With ωB97X-D3(BJ), we obtain for the gas-phase protolysis Ir(C2H4)2Cp + HCOOH → Ir(C2H4)2(HCOO) + CpH an activation entropy at 298 K and 1 bar (from separated reactants, singlet path) of -185.3 J/(mol K) and a zero-point contribution to the activation enthalpy (from separated reactants, singlet path) of -9.3 kJ/mol.

With ωB97X-D3(BJ), we obtain for the gas-phase reaction Al(CH3CH(CH3)O)(CH3)2 + cyclo[OSiH2OSiH2OSiH2OSiH2] → Al(OSiH2OSiH2OSiH2OSiH2CH3)(CH3CH(CH3)O)(CH3) (second reactant: a molecular model of a siloxane ring of four Si; surface modeled: silica) an activation entropy at 298 K and 1 bar (from separated reactants, singlet path) of -251.1 J/(mol K) and a zero-point contribution to the activation enthalpy (from separated reactants, singlet path) of 11.0 kJ/mol.

With ωB97X-D3(BJ), we obtain for the vapor-phase conversion of PtCl2(CO) into PtHCl2I(CO) via HI oxidative addition an activation entropy at 298 K and 1 bar (from separated reactants, singlet path) of -145.8 J/(mol K) and a zero-point contribution to the activation enthalpy (from separated reactants, singlet path) of 2.8 kJ/mol.

With ωB97X-D3(BJ), we obtain for the gas-phase reaction Al(CH3)3 + Si(OCH3)(OSiH3)3 → Al(CH3O)(CH3)2 + Si(CH3)(OSiH3)3 (second reactant: a molecular model of a methoxy group; surface modeled: silica) an activation entropy at 298 K and 1 bar (from separated reactants, singlet path) of -241.8 J/(mol K) and a zero-point contribution to the activation enthalpy (from separated reactants, singlet path) of 12.8 kJ/mol.

Calculations on the gas-phase reaction of Rh(CH<sub>2</sub>CHCH<sub>2</sub>)(CO)<sub>2</sub> with Si<sub>2</sub>H<sub>6</sub> giving the oxidative-addition product Rh(CH<sub>2</sub>CHCH<sub>2</sub>)(SiH<sub>3</sub>)<sub>2</sub>(CO)<sub>2</sub> with ωB97X-D3(BJ) yield an activation entropy at 298 K and 1 bar (from separated reactants, singlet path) of -173.7 J/(mol K) and a zero-point contribution to the activation enthalpy (from separated reactants, singlet path) of 6.9 kJ/mol.

Calculations on the gas-phase formation of SiH(CH<sub>3</sub>)<sub>2</sub>(OCHO) and CH<sub>4</sub> from SiH(CH<sub>3</sub>)<sub>3</sub> and HCOOH by protonolysis with ωB97X-D3(BJ) yield an activation entropy at 298 K and 1 bar (from separated reactants, singlet path) of -168.8 J/(mol K) and a zero-point contribution to the activation enthalpy (from separated reactants, singlet path) of -3.5 kJ/mol.

Calculations on Cl + SiHCl<sub>3</sub> → HCl + SiCl<sub>3</sub> (abstraction, gas phase) with ωB97X-D3(BJ) yield an activation entropy at 298 K and 1 bar (from separated reactants, doublet path) of -97.0 J/(mol K) and a zero-point contribution to the activation enthalpy (from separated reactants, doublet path) of -1.3 kJ/mol.

With ωB97X-D3(BJ), we obtain for the gas-phase addition RuOF4 + NH3 → Ru(NH2)(OH)F4 (remark: spin-contaminated) an activation entropy at 298 K and 1 bar (from separated reactants, singlet path) of -142.9 J/(mol K) and a zero-point contribution to the activation enthalpy (from separated reactants, singlet path) of -3.6 kJ/mol.

With ωB97X-D3(BJ), we obtain for the gas-phase abstraction Al(C2H5)3 + OH → Al(CH3CH)(C2H5)2 + H2O an activation entropy at 298 K and 1 bar (from separated reactants, doublet path) of -143.7 J/(mol K) and a zero-point contribution to the activation enthalpy (from separated reactants, doublet path) of 0.4 kJ/mol.

With ωB97X-D3(BJ) (ωB97X-V for some structures), we obtain for the gas-phase reaction MoOF4 + C6H5OH → Mo(OC6H5)(OH)F4 (second reactant: a molecular model of a phenolic hydroxyl; surface modeled: an oxidised carbon mask, or a resist) an activation entropy at 298 K and 1 bar (from separated reactants, singlet path) of -170.1 J/(mol K) and a zero-point contribution to the activation enthalpy (from separated reactants, singlet path) of -7.9 kJ/mol.

With ωB97X-D3(BJ), we obtain for the gas-phase reaction SiCl3(CH2CH2CH3) + SiH(OSiH3)3 → Si(OSiH3)3(SiCl2(CH2CH2CH3)) + HCl (second reactant: a molecular model of a hydride; surface modeled: silica) an activation entropy at 298 K and 1 bar (from separated reactants, singlet path) of -200.4 J/(mol K) and a zero-point contribution to the activation enthalpy (from separated reactants, singlet path) of -1.9 kJ/mol.

Calculations on the gas-phase oxidative addition Rh(C2H4)Cp + H2O → RhH(C2H4)Cp(OH) with ωB97X-D3(BJ) yield an activation entropy at 298 K and 1 bar (from separated reactants, singlet path) of -153.2 J/(mol K) and a zero-point contribution to the activation enthalpy (from separated reactants, singlet path) of 1.6 kJ/mol.

Calculations on the gas-phase reaction RuCp2 + Si(CH3)(OSiH3)3 → Ru(CH3)Cp + Si(OSiH3)3(cyclo[CHCHCHCHCH]) (second reactant: a molecular model of a methyl; surface modeled: a low-k organosilicate) with ωB97X-D3(BJ) (remark: another of the model's groups binds in the highest saddle, which may lie too low) yield an activation entropy at 298 K and 1 bar (from separated reactants, singlet path) of -212.2 J/(mol K) and a zero-point contribution to the activation enthalpy (from separated reactants, singlet path) of 3.6 kJ/mol.

Calculations on the gas-phase reaction Hf(CH3)2Cp2 + Si(OH)(NH2)3 → Hf(OSi(NH2)3)(CH3)Cp2 + CH4 (second reactant: a molecular model of a silanol on nitride; surface modeled: silicon nitride) with ωB97X-D3(BJ) yield an activation entropy at 298 K and 1 bar (from separated reactants, singlet path) of -219.1 J/(mol K) and a zero-point contribution to the activation enthalpy (from separated reactants, singlet path) of 2.3 kJ/mol.

Calculations on the ligand-exchange pathway from WOCl<sub>4</sub> + Si<sub>2</sub>H<sub>6</sub> to WH(O)Cl<sub>3</sub> + SiH<sub>3</sub>SiH<sub>2</sub>Cl in the gas phase with ωB97X-D3(BJ) yield an activation entropy at 298 K and 1 bar (from separated reactants, singlet path) of -162.4 J/(mol K) and a zero-point contribution to the activation enthalpy (from separated reactants, singlet path) of 6.6 kJ/mol.

With ωB97X-D3(BJ), we obtain for the bimolecular gas-phase abstraction step CH<sub>3</sub> + GeH<sub>4</sub> → CH<sub>4</sub> + GeH<sub>3</sub> an activation entropy at 298 K and 1 bar (from separated reactants, doublet path) of -97.4 J/(mol K) and a zero-point contribution to the activation enthalpy (from separated reactants, doublet path) of 2.3 kJ/mol.

Calculations on the gas-phase silylation InCl3 + SiH4 → In(SiH3)Cl2 + HCl with ωB97X-D3(BJ) yield an activation entropy at 298 K and 1 bar (from separated reactants, singlet path) of -122.4 J/(mol K) and a zero-point contribution to the activation enthalpy (from separated reactants, singlet path) of -5.5 kJ/mol.

Calculations on the gas-phase reaction WF6 + SiCl(OSiH3)3 → WClF5 + SiF(OSiH3)3 (second reactant: a molecular model of a chloride; surface modeled: silica) with ωB97X-D3(BJ) yield an activation entropy at 298 K and 1 bar (from separated reactants, singlet path) of -208.7 J/(mol K) and a zero-point contribution to the activation enthalpy (from separated reactants, singlet path) of 5.4 kJ/mol.

Calculations on the gas-phase reaction MoO2Br2 + Si(NH2)(OSiH3)3 → MoO2(NH2)Br + SiBr(OSiH3)3 (second reactant: a molecular model of an amino group on oxide; surface modeled: silicon oxynitride) with ωB97X-D3(BJ) (remark: another of the model's groups binds in the highest saddle, which may lie too low) yield an activation entropy at 298 K and 1 bar (from separated reactants, singlet path) of -256.2 J/(mol K) and a zero-point contribution to the activation enthalpy (from separated reactants, singlet path) of 12.9 kJ/mol.

Calculations on the gas-phase abstraction WF6 + SiH3 → WF5 + SiH3F with ωB97X-D3(BJ) yield an activation entropy at 298 K and 1 bar (from separated reactants, doublet path) of -123.6 J/(mol K) and a zero-point contribution to the activation enthalpy (from separated reactants, doublet path) of 3.0 kJ/mol.

Calculations on the homogeneous gas reaction MoOCl<sub>3</sub> + SiH<sub>4</sub> → MoH(SiH<sub>3</sub>O)Cl<sub>3</sub> (addition route) with ωB97X-D3(BJ) yield an activation entropy at 298 K and 1 bar (from separated reactants, doublet path) of -154.0 J/(mol K) and a zero-point contribution to the activation enthalpy (from separated reactants, doublet path) of 7.5 kJ/mol.

Calculations on the gas-phase reaction HfCp2Cl2 + Si(OH)2(OSiH3)2 → Hf(OSi(OH)(OSiH3)2)CpCl2 + CpH (second reactant: a molecular model of a geminal silanol; surface modeled: silica) with ωB97X-D3(BJ) yield an activation entropy at 298 K and 1 bar (from separated reactants, singlet path) of -224.2 J/(mol K) and a zero-point contribution to the activation enthalpy (from separated reactants, singlet path) of -9.4 kJ/mol.

With ωB97X-D3(BJ), we obtain for the gas-phase reaction MoCl5 + cyclo[NHSiH2NHSiH2] → Mo(cyclo[NSiH2NHSiH2])Cl4 + HCl (second reactant: a molecular model of a silazane ring of two Si; surface modeled: silicon nitride) (remark: a structure keeps a stray imaginary mode) an activation entropy at 298 K and 1 bar (from separated reactants, doublet path) of -184.8 J/(mol K) and a zero-point contribution to the activation enthalpy (from separated reactants, doublet path) of -9.2 kJ/mol.

Calculations on the homogeneous gas reaction OsO<sub>4</sub> + Si<sub>2</sub>H<sub>6</sub> → OsO<sub>2</sub>(SiH<sub>3</sub>O)<sub>2</sub> (addition route) with ωB97X-D3(BJ) yield an activation entropy at 298 K and 1 bar (from separated reactants, singlet path) of -156.4 J/(mol K) and a zero-point contribution to the activation enthalpy (from separated reactants, singlet path) of 6.4 kJ/mol.

With ωB97X-D3(BJ), we obtain for the gas-phase reaction of CuCl with SiH<sub>2</sub>Cl<sub>2</sub> giving the oxidative-addition product Cu(SiH<sub>2</sub>Cl)Cl<sub>2</sub> an activation entropy at 298 K and 1 bar (from separated reactants, triplet path) of -128.5 J/(mol K) and a zero-point contribution to the activation enthalpy (from separated reactants, triplet path) of -0.4 kJ/mol.

With ωB97X-D3(BJ), we obtain for the gas-phase protolysis Ni(CH2CHCH2)Cp + HCl → NiCpCl + CH3CHCH2 an activation entropy at 298 K and 1 bar (from separated reactants, singlet path) of -139.8 J/(mol K) and a zero-point contribution to the activation enthalpy (from separated reactants, singlet path) of 2.9 kJ/mol.

Calculations on the ligand-exchange pathway from TaI<sub>5</sub> + SiH<sub>2</sub>Cl<sub>2</sub> to TaClI<sub>4</sub> + SiH<sub>2</sub>ClI in the gas phase with ωB97X-D3(BJ) yield an activation entropy at 298 K and 1 bar (from separated reactants, singlet path) of -180.2 J/(mol K) and a zero-point contribution to the activation enthalpy (from separated reactants, singlet path) of 2.5 kJ/mol.

With ωB97X-D3(BJ), we obtain for the reaction SiHCl<sub>3</sub>(g) + Si<sub>2</sub>H<sub>6</sub>(g) → SiH<sub>3</sub>SiHCl<sub>2</sub>(g) + SiH<sub>3</sub>Cl(g) an activation entropy at 298 K and 1 bar (from separated reactants, singlet path) of -167.3 J/(mol K) and a zero-point contribution to the activation enthalpy (from separated reactants, singlet path) of 7.2 kJ/mol.

With ωB97X-D3(BJ), we obtain for the gas-phase reaction Ru(dmbd)(CO)2 + Si(NH2)(OSiH3)3 → RuH(NHSi(OSiH3)3)(dmbd)(CO)2 (second reactant: a molecular model of an amino group on oxide; surface modeled: silicon oxynitride; dmbd: 2,3-dimethylbutadiene) an activation entropy at 298 K and 1 bar (from separated reactants, singlet path) of -234.1 J/(mol K) and a zero-point contribution to the activation enthalpy (from separated reactants, singlet path) of -3.9 kJ/mol.

Calculations on the gas-phase protolysis GaF3 + HCOOH → Ga(HCOO)F2 + HF with ωB97X-D3(BJ) yield an activation entropy at 298 K and 1 bar (from separated reactants, singlet path) of -159.2 J/(mol K) and a zero-point contribution to the activation enthalpy (from separated reactants, singlet path) of 1.0 kJ/mol.

With ωB97X-D3(BJ), we obtain for the gas-phase protolysis TiF4 + CH3OH → Ti(CH3O)F3 + HF an activation entropy at 298 K and 1 bar (from separated reactants, singlet path) of -142.8 J/(mol K) and a zero-point contribution to the activation enthalpy (from separated reactants, singlet path) of -4.6 kJ/mol.

Calculations on the bimolecular gas-phase abstraction step CH<sub>3</sub> + TaF<sub>5</sub> → CH<sub>3</sub>F + TaF<sub>4</sub> with ωB97X-D3(BJ) yield an activation entropy at 298 K and 1 bar (from separated reactants, doublet path) of -112.6 J/(mol K) and a zero-point contribution to the activation enthalpy (from separated reactants, doublet path) of 12.2 kJ/mol.